solid Zn(C8H16NS2)2 (C8H16NS2 has SMILES CCCN(C(=S)[S-])C(C)CC), molecular crystal in P21/c with Z = 4 in the primitive cell, ordered approximant of a disordered structure by PBE0-D4//rev-vdW-DF2 (remark: the same calculation in rev-vdW-DF2 missed its lab check on differences between like compounds) → sublimation energy at 0 K without ZPE 155.7 kJ mol⁻¹, enthalpy change on sublimation at 298 K 152.1 kJ mol⁻¹, van der Waals (D4) contribution to the static-lattice sublimation energy 166.8 kJ mol⁻¹
solid Ta(iPr-famd)(NMe2)3(N3), molecular solid, SG P212121, 4 f.u./primitive cell by rev-vdW-DF2 (remark: this method missed its lab check on differences between like compounds; this functional's sublimation energies depend on the pseudopotentials) → sublimation energy at 0 K without ZPE 127.6 kJ mol⁻¹, ΔH$_{sub}$(298 K) estimated as ΔE$_{static}$ − 2RT 122.7 kJ mol⁻¹, negative of the intermolecular lattice energy 133.5 kJ mol⁻¹, intramolecular energy change on going from the crystal conformation to the relaxed gas-phase conformation -5.9 kJ mol⁻¹